Computed values

formula	system	functional	remark	barrier height from the adsorbed reactant to the transition state [eV]
fragmentation of adsorbed CH₂CCH into CH₂C and CH adspecies on Al-terminated Ni₂Al₃(101̄1)	-	rev-vdW-DF2	this method missed its lab check; a much lower path may exist	1.96
surface reaction IrF₆_ads → IrF₅_ads + F_ads on Ir(211) with 7.3 × 10¹⁴ cm⁻² of preadsorbed NH	slab area 1.09 × 10⁻¹⁴ cm² per cell	rev-vdW-DF2	this method missed its lab check on clean surfaces' barriers; includes a transfer of charge that depends on the cell, and is probably overstated; the layer rearranges into a higher form than its reference, and a lower one may exist	0.77